First-principles data

the reaction RhO(chd)* → Rh(chd)* + O* on Rh(111), chd: 1,3-cyclohexadiene; harmonic transition-state theory on r²SCAN+rVV10//rev-vdW-DF2 (remark: the same calculation in rev-vdW-DF2 missed its lab check on barriers; the slab's lower magnetic state isn't used); log10 of the forward rate constant in s⁻¹ (200 °C): 11.6; log10 of the forward rate constant in s⁻¹ (300 °C): 11.8; log10 of the forward rate constant in s⁻¹ (400 °C): 11.9; log10 of the backward rate constant in s⁻¹ (300 °C, per site at unit coverages): 10.5
elementary step CH3C(C)CH2* → CH2C(C)CH2* + H* on β-Mo2N(001) (Mo/N termination); harmonic transition-state theory on r²SCAN+rVV10//rev-vdW-DF2 (remark: the same calculation in rev-vdW-DF2 missed its lab check on barriers); log10 of the forward rate constant in s⁻¹ (200 °C): 9.5; log10 of the forward rate constant in s⁻¹ (300 °C): 10.1; log10 of the forward rate constant in s⁻¹ (400 °C): 10.4; log10 of the backward rate constant in s⁻¹ (300 °C, per site at unit coverages): 4.5
CH3C(CH2)OH(ads) → CH3C(CH)OH(ads) + H(ads) on CoAl(110) with mixed Al/Co termination; harmonic transition-state theory on RPBE//rev-vdW-DF2; log10 of the forward rate constant in s⁻¹ (200 °C): 11.3; log10 of the forward rate constant in s⁻¹ (300 °C): 11.7; log10 of the forward rate constant in s⁻¹ (400 °C): 12.0; log10 of the backward rate constant in s⁻¹ (300 °C, per site at unit coverages): 7.6; log10 of the reaction probability per collision from the gas (300 °C): -3.5
reaction Mo(N(CH3)2)* + H* → Mo* + HN(CH3)2* on Mo(321); harmonic transition-state theory on rev-vdW-DF2 (remark: this method missed its lab check on barriers; the saddle is only one stage's, and another may be higher; the barrier may be too low, as DFT didn't follow the whole path; DFT didn't follow the whole path); log10 of the forward rate constant in s⁻¹ (200 °C, per site at unit coverages): -4.3; log10 of the forward rate constant in s⁻¹ (300 °C, per site at unit coverages): -1.2; log10 of the forward rate constant in s⁻¹ (400 °C, per site at unit coverages): 0.9; log10 of the backward rate constant in s⁻¹ (300 °C, per site at unit coverages): 7.1
elementary step CH3I* + * → CH3* + I* on Al3Ta(110) with Al termination; harmonic transition-state theory on r²SCAN+rVV10//rev-vdW-DF2 (remark: the same calculation in rev-vdW-DF2 missed its lab check on barriers); log10 of the forward rate constant in s⁻¹ (200 °C): 6.1; log10 of the forward rate constant in s⁻¹ (300 °C): 7.2; log10 of the forward rate constant in s⁻¹ (400 °C): 8.0; log10 of the backward rate constant in s⁻¹ (300 °C, per site at unit coverages): -7.6; log10 of the reaction probability per collision from the gas (300 °C): -3.8
the reaction Al(Me-amd)I2* → AlI2* + Me-amd* on Al-terminated θ-CuAl2(001), Me-amd: N,N'-dimethylacetamidinate; harmonic transition-state theory on rev-vdW-DF2 (remark: this method missed its lab check on barriers; only an estimate, as no saddle converged); log10 of the forward rate constant in s⁻¹ (200 °C): 9.2; log10 of the forward rate constant in s⁻¹ (300 °C): 10.1; log10 of the forward rate constant in s⁻¹ (400 °C): 10.7; log10 of the backward rate constant in s⁻¹ (300 °C, per site at unit coverages): 8.6; log10 of the reaction probability per collision from the gas (300 °C): 0.0
surface reaction Ta(NH2)Br(ads) → Ta(HBr)(NH)(ads) on N-terminated ε-TaN(10-11); harmonic transition-state theory on optB88-vdW//rev-vdW-DF2 (remark: the same calculation in rev-vdW-DF2 missed its lab check on barriers; only an estimate, as no saddle converged); log10 of the forward rate constant in s⁻¹ (200 °C): -13.0; log10 of the forward rate constant in s⁻¹ (300 °C): -8.2; log10 of the forward rate constant in s⁻¹ (400 °C): -4.8; log10 of the backward rate constant in s⁻¹ (300 °C): 8.4
CH3I(ads) → CH3(ads) + I(ads) on NiAl(110) with mixed Al/Ni termination; harmonic transition-state theory on rev-vdW-DF2 (remark: this method missed its lab check on barriers); log10 of the forward rate constant in s⁻¹ (200 °C): 8.7; log10 of the forward rate constant in s⁻¹ (300 °C): 9.5; log10 of the forward rate constant in s⁻¹ (400 °C): 10.2; log10 of the backward rate constant in s⁻¹ (300 °C, per site at unit coverages): 1.5; log10 of the reaction probability per collision from the gas (300 °C): -1.4
reaction Ru(cymene)* + O* → Ru* + cyclo[C(CH(CH3)2)CHCHC(CH3)(O)CHCH]* on Ru(10-15), cymene: p-cymene; harmonic transition-state theory on r²SCAN+rVV10//rev-vdW-DF2 (remark: the same calculation in rev-vdW-DF2 missed its lab check on barriers; only an estimate, as no saddle converged); log10 of the forward rate constant in s⁻¹ (200 °C, per site at unit coverages): -21.8; log10 of the forward rate constant in s⁻¹ (300 °C, per site at unit coverages): -15.8; log10 of the forward rate constant in s⁻¹ (400 °C, per site at unit coverages): -11.6; log10 of the backward rate constant in s⁻¹ (300 °C, per site at unit coverages): -0.7
reaction Cu(cod)* + O* → Cu* + cyclo[CH(O)CH2CH2CHCHCH2CH2CH]* on Cu(111), cod: 1,5-cyclooctadiene; harmonic transition-state theory on optB88-vdW//rev-vdW-DF2 (remark: the same calculation in rev-vdW-DF2 missed its lab check on barriers; the saddle is only one stage's, and another may be higher; the barrier may be too low, as DFT didn't follow the whole path; DFT didn't follow the whole path); log10 of the forward rate constant in s⁻¹ (200 °C, per site at unit coverages): -1.3; log10 of the forward rate constant in s⁻¹ (300 °C, per site at unit coverages): 1.0; log10 of the forward rate constant in s⁻¹ (400 °C, per site at unit coverages): 2.5; log10 of the backward rate constant in s⁻¹ (300 °C, per site at unit coverages): 9.2
the reaction IrF6* + H* → IrF5* + HF* on Ir(211); harmonic transition-state theory on optB88-vdW//rev-vdW-DF2 (remark: the same calculation in rev-vdW-DF2 missed its lab check on barriers; only an estimate, as no saddle converged); log10 of the forward rate constant in s⁻¹ (200 °C, per site at unit coverages): 3.8; log10 of the forward rate constant in s⁻¹ (300 °C, per site at unit coverages): 5.7; log10 of the forward rate constant in s⁻¹ (400 °C, per site at unit coverages): 7.1; log10 of the backward rate constant in s⁻¹ (300 °C, per site at unit coverages): -1.2
reaction Si3H8* → SiH3SiH2* + SiH3* on Si-terminated tetragonal MoSi2(112) precovered with 12.1 O per nm², 1.24 nm² surface supercell; harmonic transition-state theory on RPBE//rev-vdW-DF2 (remark: the surface itself rearranges; the layer has a lower arrangement that the search missed; may include a further rebuilding of the surface; a lower path, on which other bonds change too, may exist; only an estimate, as no saddle converged; the reactant is unbound in this method, so this means little); log10 of the forward rate constant in s⁻¹ (200 °C): -3.3; log10 of the forward rate constant in s⁻¹ (300 °C): -0.6; log10 of the forward rate constant in s⁻¹ (400 °C): 1.3
the reaction SiH2CH3* → SiHCH3* + H* on Sc/Si-terminated ScSi(010) (axes c < a < b); harmonic transition-state theory on RPBE//rev-vdW-DF2 (remark: the program warned about an electronic state); log10 of the forward rate constant in s⁻¹ (200 °C): 8.8; log10 of the forward rate constant in s⁻¹ (300 °C): 9.4; log10 of the forward rate constant in s⁻¹ (400 °C): 9.9; log10 of the backward rate constant in s⁻¹ (300 °C, per site at unit coverages): 10.2
N2O* → NO* + N* on Ni(111); harmonic transition-state theory on r²SCAN+rVV10//rev-vdW-DF2 (remark: the same calculation in rev-vdW-DF2 missed its lab check on barriers); log10 of the forward rate constant in s⁻¹ (200 °C): 6.7; log10 of the forward rate constant in s⁻¹ (300 °C): 7.9; log10 of the forward rate constant in s⁻¹ (400 °C): 8.7; log10 of the backward rate constant in s⁻¹ (300 °C, per site at unit coverages): -3.0; log10 of the reaction probability per collision from the gas (300 °C): -0.4
dissociation of Ru(cyclo[C(CHCH3)CHCHCHCH])* into Ru* and cyclo[C(CHCH3)CHCHCHCH]* on the Al-terminated RuAl(100) surface; harmonic transition-state theory on RPBE//rev-vdW-DF2 (remark: DFT didn't follow the whole path; the saddle is mainly another motion than the bond's breaking); log10 of the forward rate constant in s⁻¹ (200 °C): 0.8; log10 of the forward rate constant in s⁻¹ (300 °C): 2.9; log10 of the forward rate constant in s⁻¹ (400 °C): 4.5; log10 of the backward rate constant in s⁻¹ (300 °C, per site at unit coverages): 7.1
COH* dissociation to CO* + H* on Ni-terminated δ-Ni2Si(100) (cell axes ordered b < a < c); harmonic transition-state theory on optB88-vdW//rev-vdW-DF2 (remark: the same calculation in rev-vdW-DF2 missed its lab check on barriers); log10 of the forward rate constant in s⁻¹ (200 °C): 8.9; log10 of the forward rate constant in s⁻¹ (300 °C): 9.6; log10 of the forward rate constant in s⁻¹ (400 °C): 10.1; log10 of the backward rate constant in s⁻¹ (300 °C, per site at unit coverages): -6.2